r2SCAN+rVV10 run on tetragonal Al2AsSb (P-4m2), Si atom occupying a Sb lattice site, an ordered alloy finished: no. of unpaired electrons for defect charge 0 = 1, no. of unpaired electrons for defect charge -1 = 0.0, μ_Si in the PAW sphere at defect charge state q = 0 = 0.10 μB
r²SCAN run on monoclinic Ga2O3, Mg atom occupying a Ga lattice site, on the 4i site with 6 O neighbours at a mean 2.00 Å finished: no. of unpaired electrons for defect charge +1 = 0.0
r²SCAN run on Al7BN8 (Cm), Ir on Al's site, an ordered alloy, on the 4b site with 4 N neighbours at a mean 1.90 Å (remark: the spin is unsure) finished: no. of unpaired electrons for defect charge +3 = 1, no. of unpaired electrons for defect charge +2 = 0.0, no. of unpaired electrons for defect charge +1 = 1, no. of unpaired electrons for defect charge -1 = 1, no. of unpaired electrons for defect charge -2 = 0.0, no. of unpaired electrons for defect charge -3 = 1
r²SCAN run on Al2MgO4 spinel, W atom occupying an Al lattice site (remark: the spin is unsure) finished: no. of unpaired electrons for defect charge +3 = 0.0, no. of unpaired electrons for defect charge +2 = 1, no. of unpaired electrons for defect charge +1 = 2, no. of unpaired electrons for defect charge 0 = 3, no. of unpaired electrons for defect charge -1 = 2, μ_W in the PAW sphere at defect charge state q = +2 = 0.85 μB
r²SCAN run on monoclinic Al3N4Y (Cm), Pt atom occupying an Y lattice site, an ordered alloy (remark: the spin is unsure) finished: no. of unpaired electrons for defect charge +3 = 0.0, no. of unpaired electrons for defect charge +2 = 1, no. of unpaired electrons for defect charge +1 = 0.0, no. of unpaired electrons for defect charge 0 = 1, no. of unpaired electrons for defect charge -1 = 0.0, no. of unpaired electrons for defect charge -2 = 1
r²SCAN run on MgZn3Se4 (P-43m), Ir on Zn's site, an ordered alloy (remark: the spin is unsure) finished: no. of unpaired electrons for defect charge +2 = 1, no. of unpaired electrons for defect charge +1 = 2, no. of unpaired electrons for defect charge 0 = 3, no. of unpaired electrons for defect charge -1 = 2, μ_Ir in the PAW sphere at defect charge state q = +2 = 0.54 μB, μ_Ir in the PAW sphere at defect charge state q = +1 = 1.15 μB
r²SCAN run on tetragonal AlInP2 (P-4m2), Au atom occupying an In lattice site (remark: the spin is unsure) finished: no. of unpaired electrons for defect charge +1 = 1, no. of unpaired electrons for defect charge -1 = 1, no. of unpaired electrons for defect charge -2 = 0.0, μ_Au in the PAW sphere at defect charge state q = +1 = 0.14 μB, μ_Au in the PAW sphere at defect charge state q = -1 = 0.18 μB
r²SCAN run on orthorhombic MgO2Zn (Pmc2_1), Pb atom occupying a Zn lattice site, an ordered alloy finished: no. of unpaired electrons for defect charge +2 = 0.0, no. of unpaired electrons for defect charge +1 = 1, no. of unpaired electrons for defect charge 0 = 0.0, μ_Pb in the PAW sphere at defect charge state q = +1 = 0.16 μB
r²SCAN run on Zn4SeS3 (P-43m), N on S's site, an ordered alloy finished: no. of unpaired electrons for defect charge 0 = 1, no. of unpaired electrons for defect charge -1 = 0.0, μ_N in the PAW sphere at defect charge state q = 0 = 0.23 μB
r²SCAN run on C-type O3Y2, Ni interstitial (remark: a lower state may be missing) finished: no. of unpaired electrons for defect charge +4 = 0.0, no. of unpaired electrons for defect charge +3 = 1, no. of unpaired electrons for defect charge +2 = 2, no. of unpaired electrons for defect charge +1 = 1, no. of unpaired electrons for defect charge 0 = 0.0, no. of unpaired electrons for defect charge -1 = 1
r2SCAN+rVV10 run on triclinic Ge4S3Se (P-1), Rh atom occupying a Ge lattice site, an ordered alloy, on the 2i site with 2 S + 1 Se neighbours at a mean 2.48 Å (remark: the spin is unsure) finished: no. of unpaired electrons for defect charge -2 = 1, μ_Rh in the PAW sphere at defect charge state q = -2 = 0.31 μB
r²SCAN run on sellaite (F2Mg), O atom occupying a F lattice site (remark: the spin is unsure) finished: no. of unpaired electrons for defect charge +3 = 0.0
r2SCAN+rVV10 run on cubic CdMg3Te4 (P-43m), P atom occupying a Mg lattice site, an ordered alloy finished: no. of unpaired electrons for defect charge +2 = 1, no. of unpaired electrons for defect charge +1 = 0.0, no. of unpaired electrons for defect charge 0 = 1, no. of unpaired electrons for defect charge -1 = 0.0, no. of unpaired electrons for defect charge -2 = 1, μ_P in the PAW sphere at defect charge state q = +2 = 0.09 μB
r²SCAN run on orthorhombic CN4Si2 (Aea2), Bi atom occupying a Si lattice site finished: no. of unpaired electrons for defect charge +1 = 0.0, no. of unpaired electrons for defect charge 0 = 1, no. of unpaired electrons for defect charge -1 = 0.0, no. of unpaired electrons for defect charge -2 = 1, no. of unpaired electrons for defect charge -3 = 0.0, μ_Bi in the PAW sphere at defect charge state q = -2 = 0.51 μB
r²SCAN run on Ga7AlAs8 (F-43m), Bi on Al's site, an ordered alloy finished: no. of unpaired electrons for defect charge +2 = 0.0, no. of unpaired electrons for defect charge +1 = 1, no. of unpaired electrons for defect charge 0 = 0.0, μ_Bi in the PAW sphere at defect charge state q = +1 = 0.00 μB
r2SCAN+rVV10 run on tetragonal AlGaSb2 (P-4m2), Ir atom occupying a Ga lattice site, an ordered alloy (remark: the spin is unsure; a lower state may be missing) finished: no. of unpaired electrons for defect charge +1 = 1, μ_Ir in the PAW sphere at defect charge state q = +1 = 0.36 μB